Simulation summary

DFT-r2SCAN gives SmAl2C2 (Pnma) a ρ of 5.82 g/cc, an energy above the convex hull of competing phases of 241 meV/atom and a DOS at EF of 0.40 per eV per atom.